According to r²SCAN, tetragonal Nb₈In (#139) has a relative width of the superconducting gap distribution on the Fermi surface in r2SCAN, with any spin-orbit coupling correction of 30 %, a clean-limit London penetration depth (r2SCAN, with any spin-orbit correction) of 62 nm, an intrinsic coherence length ξ_0 (r²SCAN, SOC-corrected where applicable) of 26 nm, a product λ⟨ω²⟩ of EPC constant and mean square phonon frequency in r2SCAN, with any SOC correction of 273 meV², an α²F-weighted log-average phonon energy from r2SCAN, including any correction for SOC of 13.5 meV and a thermodynamic critical field H_c at 0 K of 150 mT.